Simulation summary

Within PBEsol on HSE06 bands + spin-orbit coupling, BS (P-3m1) is found to have a directionally averaged electron mobility at 300 K of 177.5 cm²/Vs, a μ_e,ab (300 K) of 214.0 cm²/Vs, an electron mobility parallel to c at 300 K of 104.6 cm²/Vs and a hole drift mobility μ_p (⊥ c, T = 300 K) of 73.70 cm²/Vs.